Calculated properties

oxygen vacancy near the a-Y$_{2}$O$_{3}$/a-SiO$_{2}$ interface, interface 1, depth 4.3 Å into a-Y$_{2}$O$_{3}$, 3 yttrium neighbors | TASK (remark: one site in one model; shallow levels aren't counted; a lower structure may be missing) | stable charge state at the VBM of amorphous Y$_{2}$O$_{3}$ 2 e | charge state of lowest formation energy at the conduction band minimum of amorphous Y$_{2}$O$_{3}$ 0.00 e